DFT results

Li2Ge2O5 (lithium digermanate) (Ccc2, #37) was studied in r2SCAN, where its mass density equals 3.52 g/cm³, its E_hull (compound itself excluded from the hull) equals 26 meV/atom and its cohesive energy equals 4.79 eV per atom.

As measured, TbSF (P4/nmm) has a density of 7.04 g/cm³ (tetragonal PbFCl type, X-ray density). TbSF (P4/nmm, #129) was studied in PBE, where its mass density equals 6.99 g/cm³ and its E_hull (compound itself excluded from the hull) equals -10 meV/atom.

GdAu (Pmma, #51) was studied in r2SCAN, where its mass density equals 12.40 g/cm³, its E_hull (compound itself excluded from the hull) equals 37 meV/atom, its cohesive energy equals 4.57 eV per atom and its total DOS at the Fermi energy equals 0.54 per eV per atom.

Within r2SCAN+rVV10, Ta2Pb15S3 (P-6m2, #187) is found to have a mass density of 10.98 g/cm³, an E_hull (compound itself excluded from the hull) of 23 meV/atom, a cohesive energy of 3.91 eV per atom and a total DOS at the Fermi energy of 0.39 per eV per atom.

Within r2SCAN+D4, TeClF5 (tellurium chloropentafluoride) (P-1, #2) is found to have a mass density of 3.51 g/cm³ and an E_hull (compound itself excluded from the hull) of 7 meV/atom.

Within r2SCAN, Ag2Cu7O8 (P2/m, #10) is found to have a mass density of 5.96 g/cm³, an E_hull (compound itself excluded from the hull) of 57 meV/atom, a cohesive energy of 3.88 eV per atom and a total DOS at the Fermi energy of 0.18 per eV per atom.

Within r2SCAN+rVV10, Cr2CBr2 (P-3m1, #164) is found to have a mass density of 5.61 g/cm³, an E_hull (compound itself excluded from the hull) of 100 meV/atom and a cohesive energy of 4.14 eV per atom.

CuCr(SO4)3 (R-3, #148) was studied in r2SCAN, where its mass density equals 3.22 g/cm³ and its cohesive energy equals 4.39 eV per atom.

Within r2SCAN, TiSiO4 (Cmcm) is found to have a mass density of 3.55 g/cm³, an E_hull (compound itself excluded from the hull) of 140 meV/atom and a cohesive energy of 6.49 eV per atom.

EuNi2Ru2B4 (P-4) was studied in PBE, where its mass density equals 8.09 g/cm³, its E_hull (compound itself excluded from the hull) equals 2 meV/atom, its cohesive energy equals 5.95 eV per atom and its total DOS at the Fermi energy equals 0.62 per eV per atom.

Ca2SiS4 (calcium thiosilicate) (Ama2, #40) was studied in r2SCAN, where its mass density equals 2.47 g/cm³, its E_hull (compound itself excluded from the hull) equals 38 meV/atom and its cohesive energy equals 4.68 eV per atom.

In experiments on CsPbF3 (Pm-3m), the density is 6 g/cm³. rhombohedral caesium lead fluoride was studied in r2SCAN+rVV10, where its mass density equals 6.15 g/cm³, its E_hull (compound itself excluded from the hull) equals 8 meV/atom and its cohesive energy equals 4.05 eV per atom.

TiMoAs2 (P21/m, #11) was studied in r2SCAN, where its mass density equals 7.27 g/cm³, its E_hull (compound itself excluded from the hull) equals 39 meV/atom, its cohesive energy equals 4.66 eV per atom and its total DOS at the Fermi energy equals 0.31 per eV per atom.

Within r2SCAN, ThHfTa2C4 (R-3m, #166) (no spin) is found to have a mass density of 13.16 g/cm³, a cohesive energy of 8.04 eV per atom and a total DOS at the Fermi energy of 0.227 per eV per atom.

Li3NiMn2F12 (I41md, #109) was studied in r2SCAN+U, where its mass density equals 3.61 g/cm³.

Within r2SCAN+rVV10, Ca3Co2O5Br2 (I4/mmm, #139) is found to have a mass density of 4.36 g/cm³, an E_hull (compound itself excluded from the hull) of 101 meV/atom and a cohesive energy of 5.00 eV per atom.